Mg13Zn5Te6O36 (space group P1) was studied in DFT (r2SCAN), where its density equals 4.96 g/cm³, its energy above competing phases equals 12 meV/atom and its cohesive energy equals 4.51 eV/atom.

CsInSiF6 (space group F-43m, cubic) was studied in r²SCAN+rVV10, where its density equals 4.10 g/cm³, its energy above competing phases equals 22 meV/atom and its cohesive energy equals 4.61 eV/atom.

K3Cu3Sb2 (space group R-3m, rhombohedral) was studied in r²SCAN+rVV10, where its density equals 4.19 g/cm³, its energy above competing phases equals 84 meV/atom and its cohesive energy equals 2.86 eV/atom.

Within DFT (r2SCAN), ZrW2 (space group Fd-3m, cubic) is found to have a density of 13.71 g/cm³, an energy above competing phases of -135 meV/atom, a cohesive energy of 7.34 eV/atom and a states at Fermi level of 0.39 per eV per atom. Experiment gives it a density of 14.31 g/cm³ (Cu2Mg type).